Calculated properties

| Crystal | Space group | Functional | net spin moment [μ_B/atom] |
|---|---|---|---|
| Ga(OH)F2 | C2/c, no. 15 | r2SCAN meta-GGA | 0.00 |
| Co2VO6 | P4_2/mnm, no. 136 | r2SCAN meta-GGA | 0.11 |
| HfB4 | P4/mbm, no. 127 | DFT (PBE) | 0.00 |
| Li2Mg4Ni9P3 | R-3m, no. 166 | r2SCAN meta-GGA | 0.00 |
| KFeAuAs2 | I-4m2, no. 119 | DFT (PBE) | 0.00 |
| MnRuOs | Amm2, no. 38 | r2SCAN meta-GGA | 0.00 |
| CsK(ClO4)2 | Pm, no. 6 | HSE06 hybrid DFT | 0.00 |
| GdRh2GeSi | P4/nmm, no. 129 | r2SCAN meta-GGA | 0.00 |